DFT results

clean Si(001)-(2×1) with rebonded SB steps, reaction Ge2H6(g) → Ge2H5* + H* (dissociative adsorption) at the two atoms of the upper terrace's last dimer (bare Si and bare Si), 4.73 nm² cell / transition-state theory on r²SCAN+rVV10 (remark: this method missed its lab check on barriers; the steps were kept buckled, though a level form with spins is lower in some methods) / common logarithm of the barrier-crossing frequency per free site, in s⁻¹, from the gas at 1 Torr and 400 °C: 2.9 / common logarithm of the barrier-crossing frequency per free site, in s⁻¹, from the gas at 1 Torr and 600 °C: 2.6 / common logarithm of the barrier-crossing frequency per free site, in s⁻¹, from the gas at 1 Torr and 800 °C: 2.4 / common logarithm of the barrier-crossing frequency per free site, in s⁻¹, from the gas at 1 Torr and 1000 °C: 2.4 / log10 of the rate coefficient in s⁻¹ for crossing the barrier out of the adsorbed state at 400 °C: 8.6 / log10 of the rate coefficient in s⁻¹ for crossing the barrier out of the adsorbed state at 600 °C: 9.4
alpha-cristobalite SiO$_{2}$ (101) surface, single silanol coverage 4.9 /nm², reaction O-Cu(acac)* + N2H4 → O-Cu(NHNH2)* + Hacac (co-reactant's ligand exchange; following O-H* + Cu(acac)2 → O-Cu(acac)* + Hacac; the grafted Cu is bonded to one O of the surface), 1.63 nm² cell / transition-state theory on r²SCAN+rVV10 (remark: this method missed its lab check on barriers; the products lie above the transition state) / common logarithm of the barrier-crossing frequency per free site, in s⁻¹, from the gas at 1 Torr and 400 °C: 0.2 / log10 of the rate coefficient in s⁻¹ for crossing the barrier out of the adsorbed state at 100 °C: -7.5 / log10 of the rate coefficient in s⁻¹ for crossing the barrier out of the adsorbed state at 200 °C: -3.2 / log10 of the rate coefficient in s⁻¹ for crossing the barrier out of the adsorbed state at 300 °C: -0.3 / log10 of the rate coefficient in s⁻¹ for crossing the barrier out of the adsorbed state at 400 °C: 1.7
otherwise H-covered Ge(001)-2×1, reaction Si2Cl6(g) → Si2Cl5* + Cl* (dissociative adsorption) at the two atoms of one dimer (bare Ge and bare Ge), 2.56 nm² cell / transition-state theory on r²SCAN+rVV10 (remark: this method missed its lab check on barriers; a barrierless path may exist) / common logarithm of the barrier-crossing frequency per free site, in s⁻¹, from the gas at 1 Torr and 300 °C: 0.3 / common logarithm of the barrier-crossing frequency per free site, in s⁻¹, from the gas at 1 Torr and 400 °C: 0.3 / common logarithm of the barrier-crossing frequency per free site, in s⁻¹, from the gas at 1 Torr and 500 °C: 0.3 / log10 of the rate coefficient in s⁻¹ for crossing the barrier out of the adsorbed state at 300 °C: 8.3 / log10 of the rate coefficient in s⁻¹ for crossing the barrier out of the adsorbed state at 400 °C: 8.8 / log10 of the rate coefficient in s⁻¹ for crossing the barrier out of the adsorbed state at 500 °C: 9.2